compound	case	theory	remark	ΔE_seg (ninth layer to top layer, H of that site removed as ½ H2), negative if favourable [eV]
Si(001)-(2×1)-H surface with the in-plane lattice strained +3.0% from its unstrained value	neutral N atom on Si's site, 2.51 nm² cell	RPBE//r2SCAN+rVV10	r2SCAN+rVV10 missed its lab check	-1.39